DFT results

At the optB88-vdW level, B substituting for C (site 1 of 4) in Si8C7Ge (Amm2) (1 in 14) (remark: doubtful: it includes the strain energy of another functional's geometry) shows a substitution energy of 0.99 eV.